Calculated properties

InGaNAs (P3m1), (11-20) facet, 3.7 Å film by PBE -> E_vac − E_CBM 3.83 eV